Calculated properties

Mo3Nb2, film with its surfaces parallel to the (100) planes, ~13 Å thick ({211} of the parent cubic lattice), outermost Mo replaced by Re / WC / electronic density of states near the Fermi level (within about 0.2 eV) 0.732 states/eV per atom
monoclinic SnTaTe4 (P2/m, no. 10), nanosheet, 1L / DFT-r2SCAN (remark: doubtful) / electronic density of states near the Fermi level (within about 0.2 eV) 0.307 states/eV per atom
Cu2InAl3 (Fmm2), (110) surface, 6.5 Å film / PBEsol+D3(BJ) (remark: doubtful) / electronic density of states near the Fermi level (within about 0.2 eV) 0.296 states/eV per atom
orthorhombic TiLaSi2 (Pmn21, no. 31) / DFT-PBEsol / electronic density of states near the Fermi level (within about 0.2 eV) 0.680 states/eV per atom
MnP-type RhGe, (100) facet, film 11.3 angstroms in thickness / DFT-PBE / electronic density of states near the Fermi level (within about 0.2 eV) 0.588 states/eV per atom
monoclinic TaTiSi4 (C2/m, no. 12), (110) facet, film 6.9 angstroms in thickness / DFT-r2SCAN / electronic density of states near the Fermi level (within about 0.2 eV) 0.577 states/eV per atom
ZrMoN2 (P-6m2), (11-20) surface, 4.4 Å film / DFT-PBEsol / electronic density of states near the Fermi level (within about 0.2 eV) 0.764 states/eV per atom
tetragonal InYN2 (P4/mmm, no. 123) / WC (remark: doubtful) / electronic density of states near the Fermi level (within about 0.2 eV) 0.028 states/eV per atom